Calculated properties

1. cubic-derived (Fm-3m) HfO2 (100) film with 6 layers of metal ions and vacuum on both sides, clean slab with symmetry constraints: r²SCAN+rVV10 (remark: not checked against measurements; keeps its phase only while its symmetry is held) mean bond distance from surface O to its 2 nearest-neighbor cations 1.95 Å, mean Bader charge qB of μ_2-O at the surface -1.20 e, mean bond distance from surface O to its 4 nearest-neighbor cations 2.24 Å, mean Bader charge qB of μ_4-O at the surface -1.39 e
2. freestanding ZrO2 membrane with (111) faces and 5 cation layers, derived from the polar oIII polymorph (Pca2_1), spontaneous polarization along c, positive termination gains 1 Cl⁻ and negative termination gains 1 H⁺, both per 46 Å²: r²SCAN+rVV10 (remark: not checked against measurements) mean d(M–O_2c) at the P⁻ surface 2.01 Å, mean atoms-in-molecules (AIM) charge per O atom bonded to 2 cations at the negative (P−) polar face -1.28 e, mean d(M–O_3c) at the P⁻ surface 2.16 Å, mean atoms-in-molecules (AIM) charge per O atom bonded to 3 cations at the negative (P−) polar face -1.34 e, mean d(M–O_4c) at the P⁻ surface 2.19 Å, mean atoms-in-molecules (AIM) charge per O atom bonded to 4 cations at the negative (P−) polar face -1.34 e
3. freestanding Hf0.5Zr0.5O2 membrane with (100) faces and 6 cation layers, derived from the polar oIII polymorph (Pca2_1), alternating hafnium and zirconium planes, polar c axis, lattice relaxed in the film plane, areas taken as cut, both faces bare and named by the polarization as cut: r²SCAN+rVV10 (remark: not checked against measurements; the film left that phase as it relaxed, and what it became depends on the search) ⟨M–O⟩ bond length of 2-coordinated O at the positive polar (P⁺) termination 1.98 Å, mean Bader charge of 2-coordinate oxygen at the positively polarised face -1.24 e, ⟨M–O⟩ bond length of 4-coordinated O at the positive polar (P⁺) termination 2.21 Å, mean Bader charge of 4-coordinate oxygen at the positively polarised face -1.37 e